compound & case & theory & remark & result \\
\hline
reaction Ru(EtCp)2* → Ru(cyclo[C(CHCH3)CHCHCHCH])(EtCp)* + H* on Ru(0001) precovered with 7.5 NH per nm² & A = 1.59 nm² & harmonic transition-state theory on optB88-vdW//rev-vdW-DF2 & the same calculation in rev-vdW-DF2 missed its lab check on clean surfaces' barriers; may be too fast, as any rise to the separated fragments isn't counted & lg(k$_{fwd}$/s⁻¹) at 200 °C -0.2; lg(k$_{fwd}$/s⁻¹) at 300 °C 2.0; lg(k$_{fwd}$/s⁻¹) at 400 °C 3.6 \\
the reaction MoO2(C2H5)Cl* → MoO2(C2H4)Cl* + H* on Mo(110) & - & harmonic transition-state theory on RPBE//rev-vdW-DF2 & - & lg(k$_{fwd}$/s⁻¹) at 200 °C 5.2; lg(k$_{fwd}$/s⁻¹) at 300 °C 6.5; lg(k$_{fwd}$/s⁻¹) at 400 °C 7.5; log10 k$_b$ (s⁻¹ per site, unit coverages) at 300 °C 2.6 \\